DFT results

Formula  Symmetry  Functional  Shear modulus [GPa]  Young's modulus [GPa]  Poisson's ratio  Mass per unit volume [g/cm3]  Hydrostatic bulk modulus [GPa]  Universal elastic anisotropy index  observed
Ba3GeO5  P4/ncc  r²SCAN  37.9  94.6  0.25  5.96  60.8  0.45  Ba3GeO5 (tetragonal): density = 5.79 g/cm³
RuCuF7  Imma  r²SCAN  12.6  31.1  0.23  3.72  9.8  5.4  -
MgY2Si2  P4/mbm  r²SCAN  65.0  154  0.18  3.94  81.0  0.42  -
Zn17Y2  R-3m  r²SCAN  62.8  155  0.23  7.30  95.4  0.03  -
Bi6ZrO8(PO4)2  C2  r²SCAN  25.7  67.8  0.32  7.73  58.9  4.3  -
Ti3Cr2Ca3O12  Ia-3d  r2SCAN+U  69.1  177  0.28  3.85  132  0.08  -
OsCl2F2  Cmmm  r2SCAN+rVV10  17.8  43.9  0.24  5.70  21.4  3.2  -
Hf5CuSb3  P63/mcm  r²SCAN  73.1  185  0.27  12.2  133  0.20  -